Computed values

Q: What does r2SCAN meta-GGA give for orthorhombic Ac2AgAu3 (space group Pmm2, #25)?
A: The imaginary part of the dielectric constant due to interband transitions at 3 eV is 3.1 and the imaginary part of the dielectric constant due to interband transitions at 5 eV is 6.9.